P-3m1 Pt2Al3(01-12) roughened by 0.5 monolayer of its own atoms on random lattice sites (averaged over 2 configurations, surface cell area 151 Å²) was studied in r2SCAN meta-GGA (remark: not checked against measurements), where its fraction of reflected electrons that keep their in-plane wavevector equals 0.49 and its fraction of electrons reflected into another band equals 0.57. Within r2SCAN meta-GGA, CsCl-type RhAl(110) with 4.0 O atoms per nm², deposited at random and annealed (mean of 2 samples, 100 Å² surface cell) (remark: not checked against measurements; a wider cell would probably scatter more) is found to have a fraction of reflected electrons that keep their in-plane wavevector of 0.56 and a fraction of electrons reflected into another band of 0.30.